First-principles data

[DFT (r2SCAN)] Zr2RhCo (Cmcm): elastic Debye temperature = 331.7 K
[PET-OMat-S (machine-learned potential)] AgMgKSe₂ (P2/c): elastic Debye temperature = 125.4 K